Simulation summary

- Li3Ca3Zn5Sn (space group Imm2, no. 44): PET-MAD-S 1.6 (machine-learned potential) highest zone-centre vibration of the computed cell 394.0 cm⁻¹
- Nb3VO10 (space group Pm, no. 6): PET-OMAD-S+D3(BJ) (machine-learned potential) highest zone-centre vibration of the computed cell 962.6 cm⁻¹, energy of mixing from V2O5 and Nb2O5 in the P21/m structure 26.54 meV/atom
- Ru6Co6Cu3Ni (space group Fmm2, no. 42): DFT-r2SCAN (remark: doubtful) highest zone-centre vibration of the computed cell 273.4 cm⁻¹, energy of mixing from Ru3Co3Cu2 and Ru3Co3Ni2 in the Pmm2 structure 2.723 meV/atom
- Tl2CSe2S (space group Cc, no. 9): PET-OMat-S (machine-learned potential) (remark: doubtful: it relaxed to a cell whose proportions differ from the given one's by over 8%) highest zone-centre vibration of the computed cell 897.8 cm⁻¹
- zinc-blende cadmium(II) telluride (space group F-43m, no. 216): bond-order (force field) highest zone-centre vibration of the computed cell 184.5 cm⁻¹
- NiAg5Au2In16 (space group I222, no. 23): SevenNet-l3i5 (machine-learned potential) highest zone-centre vibration of the computed cell 124.4 cm⁻¹, energy of mixing from Ag3AuIn8 and Ni3AuIn8 in the Ibam structure 0.318 meV/atom
- TaNb2Se3 (space group R32, no. 155): SevenNet-l3i5 (machine-learned potential) highest zone-centre vibration of the computed cell 177.7 cm⁻¹
- Ca3Nb2O8 (space group C2/m, no. 12): CHGNet 0.3.0 (machine-learned potential) highest zone-centre vibration of the computed cell 818.6 cm⁻¹